Computed values

Calculations on CaTa2NbO8 in Cm with PBEsol yield a theoretical band gap of 0.00 eV.